DFT results

With DFT-LDA, we obtain for SrPd<sub>2</sub>AsBi (space group I4mm) a density of states within about 0.2 eV of the Fermi energy of 0.427 states/eV per atom.

Calculations on CrPtAs (space group P-62m) (using the CrNiAs cell parameters) with GGA-PBE yield a density of states within about 0.2 eV of the Fermi energy of 0.432 states/eV per atom, a spin polarisation near the Fermi level of 55.03 % and a largest atomic spin magnetic moment of 2.720 μB.